DFT results

## CdF4Fe (space group #123)
DFT-LDA results
density: 6.015 g/cm³
mean distance to the nearest neighbour: 2.186 Å
lattice constant a: 3.608 Å
lattice constant c: 5.180 Å
mean distance from the Fe site to its 8 nearest neighbours: 2.168 Å

## O4SiZr (space group #115)
GGA-PBE results
density: 4.819 g/cm³
mean distance to the nearest neighbour: 1.880 Å
lattice constant a: 3.328 Å
lattice constant c: 5.703 Å
mean distance from the Si site to its 4 nearest neighbours: 1.810 Å
experimental value: O4SiZr (phase not stated): density 4.7 g/cm³